First-principles data

Crystal, Symmetry, System, Functional, Remark, Result
the gas-phase ligand exchange VOCl3 + SiH3N(CH3)2 → VO(N(CH3)2)Cl2 + SiH3Cl, -, -, ωB97X-D3(BJ), -, "new V–N bond length in the first product 1.77 Å; MBO(V–N) for the new bond in the first product 1.24; q_V (Hirshfeld, product 1) 0.45 e; r(Si–Cl) for the bond formed in the second product 2.05 Å; Mayer's bond order for the new silicon-chlorine bond in the second-listed product 1.13; charge on the silicon centre in the second product by Hirshfeld partitioning 0.34 e"
bare Cu(111), -, "surface Cu atom (bonded to 9 Cu, and to C of the adsorbate; 0.1 Å above the adsorbate-free surface's top heavy atom; one of 3 alike) beside the adsorbed product of the step InMe3 → InMe2* + Me*, coverage 1.14 per nm²", PBEsol ΔSCF on r2SCAN+rVV10 geometries, "its lab check passed, but had no case like this; the product may have lower forms", "Cu 2p3/2 BE (vs. E_F, one-point calibration to experiment) 932.65 eV; Cu 2p3/2 chemical shift referenced to the substrate's own Cu 2p3/2 line -0.16 eV"
bilayer of H-MoSTe (Te-Mo-S from the bottom) on MoSe2 midway between AbA BcB and AbA CaC stacking, -, "atomic planes listed from the bottom, A/B/C for anions, layers strained to share one in-plane unit cell", rev-vdW-DF2, not checked against measurements; sensitive to the choice of valence shells, total energy relative to the AbA BcB configuration 12.21 meV per unit cell; vertical distance between the nearest atomic planes of adjacent layers 3.477 Å
"Hf(NEtMe)4 adsorbed on GaN(0001), with OH on three in four of the top Ga atoms and H2O on the rest", -, molecularly adsorbed at 0.95 per nm², r2SCAN+rVV10, "the slab has an unscreened polarization field; the surface is metastable, as it has a lower form", "Bader charge on the adsorbate (net, positive for electron loss) 0.12 e; vacuum-level change caused by the adsorbate -0.13 eV"
a shorted capacitor of wurtzite Al0.75Y0.25N (0001) between N-ended HfN(111) electrodes, -, "8 cation planes thick, ordered alloy with zigzag chains of the rarer cation, rock-salt HfN strained to fit the film, abrupt single-domain model", PBEsol on r2SCAN+rVV10 geometries, the same calculation in HSE06 missed its lab check; an electrode reconstructed, φ_Bn at the interface where P points from the electrode into the film 2.13 eV; n-type Schottky barrier with polarisation pointing towards the interface 1.41 eV; hole injection barrier at the electrode from which the polarization points away 0.64 eV; hole barrier height for polarization directed toward the interface 1.36 eV
the reaction 5 Ti(CH3)Cl3(g) + 27/2 Si2Cl6(g) + 5/2 H2(g) → Ti5Si3(s) + 24 SiCl4(g) + 5 CH4(g), -, -, CCSD(T) with measured sublimation enthalpies and rev-vdW-DF2's formation energy of the solid, -, reaction enthalpy at 298 K -7.31 eV
"H_i defect in amorphous In-Si-Zn oxide, cation ratio In:Si:Zn = 3:1:2", -, -, r²SCAN, "a learned potential made the glass; not checked against measurements; leaves out levels buried in the valence band; some of its traps are shallow in r2SCAN, and may ionise in a larger cell", site standard deviation of the occupied KS defect level for hydroxyl plus two trapped electrons at charge -1 0.37 eV
amorphous oxide with a metal composition of In:Ga:Zn = 3:2:1, -, "O atom (bonded to 2 In and 1 Ga; 2.32 Å from the defect) at interstitial H (charge +1; as a hydroxyl; nearest metals In at 2.3 Å, In at 2.5 Å, In at 2.6 Å, Zn at 2.7 Å and In at 2.8 Å)", r²SCAN, such values missed their lab check; a learned potential made the glass, oxygen-17 quadrupolar coupling C_Q 5.54 MHz; asymmetry parameter of the nuclear quadrupole interaction 0.17
clean Cu₂O(111) slab, -, "surface Cu atom (bonded to O; 1.1 Å below the adsorbate-free surface's top heavy atom; one of 2 alike) beside reacted NF3 (split into NO (with O from the slab, with no bond to the surface) and 3 × F (on Cu)), surface concentration Γ = 0.81 nm⁻²", r2SCAN on r2SCAN+rVV10 geometries, "another termination may be more stable; the surface is metastable, as it has a lower form; includes a rearrangement of the slab; other products may be lower", ground-state Bader charge of Cu 0.34 e; spread of the Cu 2p3/2 initial-state shifts across like atoms (highest minus lowest) 0.25 eV
amorphous InGaZnO4 with 6.9 OH per nm², -, "band of the Ga-F stretch of F bonded to Ga and W (mixed with the Zn-O stretch of OH bonded to two Zn; one mode per cell) at the reacting site before the step O-H* + O-WF5* → (O)2WF4* + HF (earlier: WF6 binds at O-H and loses F as HF), 1.2 nm² cell", r2SCAN+rVV10, "such values missed their lab check in r2SCAN+rVV10; one small patch, and a learned potential made the glass; less sure, as it couples to atoms that were held", harmonic vibrational wavenumber ν̃ 470 cm⁻¹; ω_harm (D in place of H) 471 cm⁻¹
amorphous oxide with a metal composition of In:Ga:Zn = 1:4:1, -, "O atom (bonded to 3 Ga; 3.54 Å from the defect) at an O vacancy (charge 0; the missing O was bonded to 2 Ga and 1 Zn; nearest metals Zn at 1.3 Å, Ga at 1.5 Å, Ga at 2.9 Å, Ga at 3.2 Å and Ga at 3.3 Å)", r²SCAN, such values missed their lab check; a learned potential made the glass, oxygen-17 quadrupolar coupling C_Q 5.27 MHz; asymmetry parameter of the nuclear quadrupole interaction 0.14
clean AlN(101̄0) slab, -, "O atom (bonded to C, and to Al of the surface) of intact adsorbed hexafluoroacetylacetone (enol), surface concentration Γ = 1.08 nm⁻²", PBEsol ΔSCF on r2SCAN+rVV10 geometries, "not checked against measurements; at best metastable, as a reacted form is lower", core-level O 1s binding-energy shift relative to O bonded to C in gaseous Hhfac -2.06 eV
SiHI₂ adsorbed on the Si-terminated (110) face of Mo₃Si after preadsorption of 3.7 N(CH₃)₂ species per nm², -, slab area 1.35 × 10⁻¹⁴ cm² per cell, r2SCAN+rVV10//rev-vdW-DF2, "the same calculation in rev-vdW-DF2 missed its lab check on clean surfaces; the layer rearranges into a higher form than its reference, and a lower one may exist; an adsorbed state may be short-lived; the search may have missed a lower arrangement of the layer", shift in adsorption energy vs. the clean surface (positive if weaker) 0.56 eV
amorphous ternary oxide containing indium and gallium in a mole ratio of 1 to 1, -, "O atom (bonded to 1 In and 2 Ga; 2.67 Å from the defect) at interstitial H (charge -1; as H on metal; nearest metals In at 1.8 Å, Ga at 2.9 Å, Ga at 3.0 Å, Ga at 3.2 Å and Ga at 3.3 Å)", LAK on r2SCAN geometries, such values missed their lab check; a learned potential made the glass; usually not the lowest form at this charge, oxygen-17 quadrupolar coupling C_Q 6.32 MHz
reaction Rh(cyclo[CH2CH2CHCHCH2CHCHCH])(acac)* → Rh(acac)* + cyclo[CH2CH2CHCHCH2CHCHCH]* on Rh(100), -, acac: acetylacetonate, RPBE//rev-vdW-DF2, "only an estimate, as no saddle converged", "forward barrier E_a,fwd, referenced to the adsorbed reactant 1.25 eV"
amorphous ternary oxide containing gallium and zinc in a mole ratio of 2 to 1, -, "Ga atom (bonded to 4 O; 2.13 Å from the defect) at an O vacancy (charge +2; the missing O was bonded to 2 Ga and 1 Zn; nearest metals Zn at 1.8 Å, Ga at 2.1 Å, Ga at 2.6 Å, Zn at 3.0 Å and Ga at 3.3 Å)", r²SCAN, "not checked against measurements; a learned potential made the glass; without the cell's charged background, about 0.2 eV higher per unit of positive charge; with the core hole its sign may differ", initial-state contribution to the Ga 1s binding energy shift from the average over Ga atoms in the defect-free film 0.65 eV; initial-state Ga 1s core-level shift (CLS) from the same atom's binding energy in the pristine structure 0.39 eV
amorphous oxide with a metal composition of In:Ga:Zn = 2:1:2, -, "O atom (bonded to 2 In, 1 Ga and 1 Zn; 3.75 Å from the defect) at interstitial H (charge +1; as a hydroxyl; nearest metals Zn at 2.5 Å, In at 2.7 Å, Zn at 2.7 Å, In at 2.8 Å and In at 3.5 Å)", LAK on r2SCAN geometries, such values missed their lab check; a learned potential made the glass; includes a lasting rearrangement of the glass, oxygen-17 quadrupolar coupling C_Q 1.60 MHz
low quartz (SiO₂), -, "nearest-neighbor Kᵢ–Ga_{Si} pair, charge +1, spin 1/2, about C1 symmetry, nucleus: Si with 4 O at 1.59 to 1.69 Å, 1.69 Å from the atom with the most spin", PBEsol on HSE06 geometries, "HSE06, which gave the structure, may spread the hole too far; the isotropic part lacks core polarization", isotropic part of the ²⁹Si hyperfine tensor 21.7 MHz; ²⁹Si anisotropic HFCC A_aniso (A∥ = A_iso + 2A_aniso) -0.63 MHz
monoclinic HfO₂, -, "nearest-neighbor Cuᵢ–Ba_{Hf} pair, charge -1, atom: O with 2 Hf at 1.99 to 2.11 Å, 1 Cu at 2.04 Å and 1 Ba at 2.46 Å, 2.0 Å from the defect", HSE06 ΔSCF on r2SCAN geometries, such values missed their lab check, ΔE_B(O 1s) relative to the same site in the perfect lattice -0.51 eV; O 1s binding energy minus its site-averaged value in the defect-free lattice -0.77 eV
4H-SiC, No. 186, "nearest-neighbor S_{C}–C_{Si} pair, 4H polytype, charge +1, spin 1/2, on the hexagonal site of C and the quasi-cubic site of Si, about Cs symmetry, nucleus: S with 3 Si at 2.13 to 2.15 Å, part of the defect, 2.45 Å from the atom with the most spin", DD-PBE0 on HSE06 geometries, the isotropic part lacks core polarization, isotropic ³³S hyperfine constant 44.9 MHz; b(³³S) [A∥ = a + 2b] 1.77 MHz
gaseous SnCl2(OiPr), -, name: dichloro(isopropoxo)tin, G0W0@ωB97X-D3(BJ)//ωB97X-D3(BJ), not checked against measurements, "ionization energy of occupied level 1, counted from the highest, degenerate levels grouped 9.3 eV; ionization energy of occupied level 2, counted from the highest, degenerate levels grouped 10.6 eV; ionization energy of occupied level 3, counted from the highest, degenerate levels grouped 10.9 eV; ionization energy of occupied level 4, counted from the highest, degenerate levels grouped 11.4 eV; ionization energy of occupied level 5, counted from the highest, degenerate levels grouped 11.7 eV; ionization energy of occupied level 6, counted from the highest, degenerate levels grouped 12.0 eV"
amorphous oxide with a metal composition of In:Ga:Zn = 1:2:1, -, "O atom (bonded to 2 Ga and 1 Zn; 2.77 Å from the defect) at interstitial H (charge -1; as a hydroxyl; nearest metals Zn at 2.3 Å, Ga at 2.6 Å, In at 2.7 Å, In at 2.7 Å and In at 2.8 Å)", HSE06 on r2SCAN geometries, "such values missed their lab check; a learned potential made the glass; metals trap two of the electrons, and in HSE06 such forms are almost never as stable as charge +1; includes a lasting rearrangement of the glass", oxygen-17 quadrupolar coupling C_Q 5.08 MHz
amorphous ternary oxide containing indium and zinc in a mole ratio of 5 to 1, -, "O atom (bonded to 4 In at 2.21 to 2.23 Å), pristine, quenched model 7", HSE06 on r2SCAN geometries, "such values missed their lab check; a learned potential made the glass; the sign means little, as η is near 1", oxygen-17 quadrupolar coupling C_Q 1.43 MHz
a 2-atom Re cluster on bare β-Mo2N(001), -, "lowest form found, unreacted with the surface", r2SCAN+rVV10, this method missed its lab check; rests on an intact structure that is metastable against reacting with the surface; the slab's magnetism may be an artefact, "binding energy per atom relative to isolated adatoms (positive = bound) 0.33 eV; dissociation energy for loss of one atom as an isolated adatom 0.66 eV; formation energy per atom with respect to bulk metal 2.51 eV; per-atom atomisation energy of the adsorbed cluster into gas-phase atoms, leaving the clean slab 5.45 eV"
bare (0001)-oriented ruthenium surface, -, "C atom (bonded to 3 H and C; one of 8 alike) of intact adsorbed Hf(NEt2)4, surface concentration Γ = 0.63 nm⁻²", PBEsol ΔSCF on r2SCAN+rVV10 geometries, "its lab check passed, but had no case like this", "C 1s BE (vs. E_F, one-point calibration to experiment) 284.59 eV"
cubic CuBe, No. 221, "(110)[11̄1] shear loading, all other σ_ij = 0", r²SCAN, -, relative volume change at 17.5% shear strain 0.9 %; relative volume change at 19.2% shear strain 1.0 %
amorphous ternary oxide containing indium and gallium in a mole ratio of 1 to 5, -, "O atom (bonded to 2 In and 2 Ga; 4.00 Å from the defect) at an O vacancy holding one H (charge -1; as H on metal; the missing O was bonded to 4 Ga; nearest metals Ga at 1.4 Å, Ga at 1.8 Å, Ga at 2.3 Å, Ga at 2.5 Å and Ga at 3.3 Å)", r²SCAN, "not checked against measurements; a learned potential made the glass; it may ionize in a larger cell; metals trap two of the electrons, and in HSE06 such forms are almost never as stable as charge +1; without the cell's charged background, about 0.2 eV higher per unit of positive charge; with the core hole its sign may differ", initial-state contribution to the O 1s binding energy shift from the average over O atoms in the defect-free film 0.40 eV; initial-state O 1s core-level shift (CLS) from the same atom's binding energy in the pristine structure 0.08 eV
orthorhombic ZrSi₂, No. 63, "off-center F_Si, 4c Si position, closest atom Si at 2.60 Å", PBEsol, not checked against measurements, "formation energy above that of the most favorable F site, at the Zr-rich extreme where the formation energy of a native defect falls to zero 0.09 eV; formation energy above that of the most favorable F site, for chemical potentials at the middle of their allowed range 0.09 eV"
amorphous ternary oxide containing gallium and zinc in a mole ratio of 1 to 2, -, nearest metal to an H on metal at an O vacancy holding two H (charge 0), r2SCAN ΔSCF, not checked against measurements; a learned potential made the glass; some sites include a lasting rearrangement of the glass, Ga 2p BE shift vs. the defect-free film's Ga mean (average of 7 Ga sites) 0.03 eV; lowest Ga 2p binding energy shift among 7 Ga sites with respect to the Ga average in the defect-free film -0.23 eV; ΔBE(Ga 2p) relative to the Ga mean in the defect-free film (max of 7 Ga sites) 0.54 eV; 1σ of the Ga 2p CLS (N = 7 sites with Ga as that atom) 0.25 eV; Zn 2p BE shift vs. the defect-free film's Zn mean (average of 7 Zn sites) 0.18 eV; lowest Zn 2p binding energy shift among 7 Zn sites with respect to the Zn average in the defect-free film -0.38 eV
t-ZrO₂:Al (P42/nmc) with 12.5% Al on the cation sublattice and 3.12% charge-compensating V_O on the O sublattice, -, "Zr₂₈Al₄O₆₂ SQS supercell, one configuration, matched to the polar phase's (111) plane at -2% biaxial strain, own lowest-energy orientation", r2SCAN+rVV10, "the tetragonal cell is distorted, and is tetragonal only on average", average Bader charge per Al atom 2.58 e; average Bader charge per Zr atom 2.69 e; average Bader charge per O atom -1.38 e
the aqueous equilibrium [Au(C3H3O4)(H2O)3]²⁺ ⇌ [Au(C3H3O4)(OH)(H2O)2]⁺ + H⁺, -, "ligand, in any protonation state: malonate", LC-ωPBE-D3(BJ)/SMD//B3LYP-D4 with no outer waters and a literature proton hydration energy, the same calculation in ωB97M-V/SMD missed its lab check; the method's mean absolute error on like measurements is 4.1 log units, acid dissociation exponent at 25 °C -10.6
β-phase ZrF₄(100) with a single added ZrF₄ unit, -, "ligand transfer F* + SiCl4 → Cl* + SiFCl3, which hands Cl to the added Zr atom (originally bonded to 6 F; already with 2 Cl in place of as many F), periodic surface cell, 1.54 nm² in area", r2SCAN+rVV10, this method missed its lab check on barriers; the product has a lower form, "overall energy barrier, desorption included (largest energy rise from any state to any later state) 1.03 eV"